Within LDA, Cu$_{Bi}^{×}$ (8-fold site) in tetragonal CuTi$_{2}$Bi$_{3}$ (P$\bar{4}$m2) (24-atom cell) is found to have a density of states within about 0.4 eV of the Fermi level of 0.873 states/eV per atom.